First-principles data

r2SCAN+U gives Ba2ErV3O11 (space group P21/c) a shear modulus of 30 GPa and an elastic modulus (E) of 79 GPa.
derived from displacements and Berry phases for the dielectric response (r2SCAN+U) gives CuGeO3 (space group P21/c) a wavenumber of the lowest infrared-active vibration of 107 cm-1.
r2SCAN gives GaAl4Sb5 (space group I-4) (temperature: 300) a κ_L along the highest-κ direction at 300 K (r2SCAN, BTE) of 40.33 W/m-K, an isotope-pure κ_ph at T = 300 K, averaged over directions (BTE, r2SCAN) of 40.83 W/m-K, a Γ_4ph/Γ_total of heat-carrying phonons at 300 K (r2SCAN, BTE) of 13.6 %, a phonon mean free path at which the normalized cumulative κ_L reaches 0.5 (BTE with r2SCAN, T = 300 K) of 780.7 nm, a BTE-calculated LTC along the a axis at 300 K using r2SCAN of 40.33 W/m-K and a b-axis lattice thermal conductivity at 300 K from the Boltzmann transport equation with r2SCAN of 40.33 W/m-K.
r2SCAN gives TlBi3O4Br2 (space group Amm2) a net spin moment of 0.00 μB/atom.